AM05 gives Bi2CS [#8] (remark: doubtful: it includes the strain energy of another functional's geometry) an enthalpy of formation of 0.6 eV atom⁻¹. MACE-MPA-0 (machine-learned potential) predicts that AlInO3 [#161] (remark: without LO-TO splitting) has a highest phonon wavenumber at q = 0 (without LO–TO splitting) of 650 1/cm.